At the PBEsol on HSE06 geometries level, the complex formed by a substitutional beryllium dopant and a substitutional beryllium dopant in carbon in Fd$\bar{3}$m (charge 0, spin 1, about C3v symmetry, nucleus: C with 4 C at 1.54 to 1.55 Å, 2.46 Å from the atom with the most spin, mean of 3 alike) shows a carbon-13 contact hyperfine coupling of 4.48 MHz, a ¹³C anisotropic hyperfine parameter b (A∥ = a + 2b) of 1.55 MHz and a spin-up minus spin-down electron count in the atom's Voronoi cell of 0.021 electrons. According to PBEsol on HSE06 geometries, the complex formed by a boron substitutional on carbon and a germanium substitutional on silicon in 4H-silicon carbide (4H polytype, charge +1, spin 1, on the hexagonal site of Si and the quasi-cubic site of C, about C1 symmetry, nucleus: C with 3 Si at 1.88 to 1.89 Å and 1 Ge at 1.96 Å, 3.18 Å from the atom with the most spin) (remark: the ground state is unsure) has a carbon-13 contact hyperfine coupling of 3.64 MHz, a ¹³C anisotropic hyperfine parameter b (A∥ = a + 2b) of 4.34 MHz and a spin-up minus spin-down electron count in the atom's Voronoi cell of 0.102 electrons.